Within r2SCAN with a full core hole, an O atom (neighbours Ga at 1.85 Å (which has 4 O), Ga at 1.93 Å (5 O), Zn at 2.12 Å (4 O), In at 2.25 Å (6 O); 3.6 Å from the defect) at an O vacancy (charge 0; the missing O was bonded to 2 In and 1 Ga; nearest metals In at 1.7 Å, In at 1.8 Å, Ga at 2.2 Å, Ga at 2.9 Å and In at 3.4 Å) in amorphous InGaZnO4 of low density (5.24 g/cm³) (remark: such values missed their lab check; a learned potential made the glass) is found to have a change in oxygen K-edge X-ray absorption onset energy from that of the same atom without the defect of -0.30 eV and an O K-edge absorption centroid shift relative to the same atom without the defect of 0.35 eV.